- orthorhombic ordered Na$_{0.5}$Li$_{0.5}$YbF$_{4}$ (Cmcm, orthorhombic): DFT (r2SCAN) Yb local moment 0.98 μB